r2SCAN+rVV10 predicts that BaZn2O3 in Cmc21 has a change of the mean refractive index with pressure of 0.61 10⁻³ per GPa, a largest stress-optic coefficient of 10.77 per TPa, a largest acousto-optic figure of merit for longitudinal sound of 1.54 10⁻¹⁵ s³/kg and a largest Brillouin figure n⁷p²/ρv of 75.0 10⁻⁹ m² s/kg.